Calculated properties

When the monoclinic wolframite-type CuO4W(010) surface (slab thickness = 5.5 Å) is calculated with DFT-PBEsol (remark: not the ground state), the density of states within about 0.2 eV of the Fermi level is 0.238 states/eV per atom, the spin polarisation near the Fermi level is -32.36 % and the largest spin moment on one atom is 0.562 μB.
When an ultrathin sheet of GeS3Si [P2_1/c, #14] (2-layer) is calculated with r2SCAN+rVV10, the mean distance to the nearest neighbour is 2.179 Å, the height between the outermost atoms is 13.66 Å and the mean spacing of the layers is 6.790 Å.
When a neutral Sn-on-Cr antisite in Cr4Se8Sn [F-43m, #216] (26-atom supercell, referenced to the pure elements) is calculated with DFT (r2SCAN), the formation energy is 1.2 eV.
When GaInSSe [Ima2, #46] is calculated with DFT (r2SCAN), the mean distance from S to its 2 nearest neighbours is 2.298 Å.
We ran SCAN+rVV10 on the neutral Ca vacancy (13-fold site) in Bi3Ca9N2 [P-3m1, #164] (28-atom supercell, referenced to the pure elements) (remark: doubtful: it includes the strain energy of another functional's geometry) and found that its formation energy is 0.7 eV.
We ran DFT-PBEsol on a substitutional Sb impurity at the Ca site in a sheet of AtCaF (site fraction 1/8) (remark: doubtful) and found that its electron affinity is 4.3 eV.
When Co2MnNi5 [Fmm2, #42] is calculated with MACE-MPA-0 (machine-learned potential), the shear modulus (Hill average) is 89.18 GPa, the Young's modulus (Hill average) is 230.7 GPa, the Poisson's ratio (Hill average) is 0.293, the longitudinal speed of sound in a polycrystal is 5.933 km/s, the transverse speed of sound in a polycrystal is 3.208 km/s and the elastic Debye temperature is 476.9 K.
We ran DFT-PBEsol on the neutral Y vacancy (14-fold site) in Rh4Y3Zr [P4/mmm, #123] (simulation box of 32 atoms) and found that its density of states within about 0.4 eV of the Fermi level is 0.533 states/eV per atom.
We ran DFT (r2SCAN) on the (100) surface of LaSc2Ga4 [Immm] (8.1 Å film) and found that its mean distance to the nearest neighbour is 2.678 Å, its distance between the film's outermost nuclei is 6.599 Å and its shortest distance between two atoms is 2.409 Å.
When a substitutional B impurity at the Si site in GeP4SiZn2 [I-4, #82] (site fraction 1/4) is calculated with DFT (r2SCAN), the lattice constant a is 5.356 Å, the lattice constant c is 10.52 Å, the mean distance from the doped site to its 4 nearest neighbours is 2.029 Å and the change in volume per atom is -2.650 %.
We ran r2SCAN+D4 on a neutral N interstitial in Ca2Mg3Zn [P63/mmc] (36-atom cell) and found that its density of states within about 0.4 eV of the Fermi level is 0.530 states/eV per atom.
When the C4Hf2TiW(11-20) surface [R3m, #160] (slab thickness = 7.9 Å) is calculated with DFT (r2SCAN), the density of states within about 0.2 eV of the Fermi level is 0.284 states/eV per atom.